Simulation summary

r2SCAN+rVV10 predicts that isopropoxodimethylaluminium adsorbed on a full inhibitor layer of aniline (bound by aniline → C6H6N* + ½ H2; 2.7 per nm²) on bare tungsten(110) (supercell area of 1.48 nm²) has a minimum Al(molecule)–N(inhibitor) distance of 2.01 Å, a z-position of the precursor Al relative to the top heavy atom of the undisturbed layer of -0.5 Å and a net molecular charge in the adsorbed state (Bader partitioning) of 0.01 e.